Computed values

La2OTe2 [Ibam, orthorhombic] by r²SCAN → ΔEf -2.55 eV per atom
HfCo5 [Cmmm, orthorhombic] by r²SCAN → ΔEf -0.08 eV per atom
Ca2In2Se5 [P-3m1] by r2SCAN+rVV10 (remark: doubtful: it includes the strain energy of another functional's geometry) → ΔEf -1.38 eV per atom
Y3GeTe2 [P-3m1] by PET-OMAD-S (machine-learned potential) → ΔEf -1.33 eV per atom
Cs2K2ZnSb2 [R-3m, rhombohedral] by DFT-LDA → ΔEf -0.46 eV per atom
LuZr3Al8 [P3m1, trigonal] by GGA-PBEsol → ΔEf -0.53 eV per atom
ScInGa2N4 [C2/m, monoclinic] by r²SCAN → ΔEf -0.56 eV per atom
InGa2Al2P5 [Imm2, orthorhombic] by GGA-PBEsol → ΔEf -0.42 eV per atom